DFT-LDA gives Al_Hg in KHgAs (P63/mmc, no. 194) (1 in 8) (remark: doubtful: it includes the strain energy of another functional's geometry) a substitution energy of 0.27 eV.
As measured, NiSi (Pnma) has a work function of 4.82 eV. DFT (PBE) gives the MnP-type NiSi (100) surface (Pnma, no. 62) (10.3 Å film) an electron work function of 4.82 eV.
r2SCAN meta-GGA gives V_Ga^{0} in YIn2GaN4 (Cm, no. 8) (32-atom cell) a mean outward displacement of first-shell atoms from the defect site of 0.326 Å and a maximum host-atom displacement Δr_max of 0.393 Å.
Measurements on ZnTe (cubic) find an ionisation energy of 5.76 eV (298 K, photoelectric threshold). DFT-LDA predicts that the wurtzite ZnTe (11-20) surface (P63mc, no. 186) (10.7 Å film) has an ionization potential of 5.48 eV.